Calculated properties

| compound | space group | system | theory | remark | bulk elastic modulus [GPa] |
|---|---|---|---|---|---|
| Pd2CoSb8 | P-1, No. 2 | - | SevenNet-0 (machine-learned potential) | doubtful: it relaxed to a cell whose proportions differ from the given one's by over 8% | 70 |
| ScPtAgAl | F-43m | - | MACE-MPA-0 (machine-learned potential) | - | 122 |
| Au2Si | Fm-3m, No. 225 | - | BLYP | - | 87 |
| Tl2TeCl4I2 | I4/m, No. 87 | - | DFT-PBEsol | - | 14 |
| Pt3Ti3GeSi2 | Imm2, No. 44 | - | SevenNet-0 (machine-learned potential) | - | 153 |
| Ag3NiHf8 | P4/mmm, No. 123 | - | PET-OMat-S (machine-learned potential) | - | 114 |
| W2TaN3 | R32, No. 155 | - | DFT-r2SCAN | - | 386 |
| GaZn2Ca | R-3m, No. 166 | - | DFT-r2SCAN | - | 52 |
| MnZn2PN4 | Amm2, No. 38 | - | DFT-PBEsol | - | 191 |
| Hg6Mg2S5Se3 | P3m1, No. 156 | - | PET-OMat-S (machine-learned potential) | - | 47 |
| Fe2NbTi3 | P4/mmm, No. 123 | - | DFT-r2SCAN | - | 176 |
| Zn7Rh | Fm-3m, No. 225 | - | SG4 | - | 126 |
| SrPb2As2 | P-3m1 | - | DFT-PBEsol | - | 41 |
| AuAlTiSe4 | I-4 | - | SevenNet-l3i5+D3(BJ) (machine-learned potential) | - | 41 |
| Pd3Sb | Pm-3m, No. 221 | with the lattice vectors of Ni3Sb | DFT-r2SCAN | - | 548 |
| Hg3ZnMg2Sr2Si4 | Cm, No. 8 | - | DFT-r2SCAN | - | 57 |
| AgScBaTe3 | Cmcm, No. 63 | - | DFT-r2SCAN | - | 40 |
| TaW2CN2 | P3m1 | - | PET-OMat-S (machine-learned potential) | - | 351 |
| VBaAs2O8 | C2/m, No. 12 | - | CHGNet 0.3.0 (machine-learned potential) | - | 43 |
| ZrHfSbAs | P3m1, No. 156 | - | PET-OMat-S (machine-learned potential) | - | 110 |
| TaNi2ScO6 | R3, No. 146 | - | DFT-r2SCAN | - | 193 |
| ZnBi2Te | R3m | on the lattice of ZnSb2Te | PET-OMAD-S+D3(BJ) (machine-learned potential) | - | 58 |
| ZnMgCa2N | P4/mmm, No. 123 | - | DFT-HSE06 | - | 55 |
| RhZrLiSi | F-43m, No. 216 | - | DFT-PBEsol | - | 156 |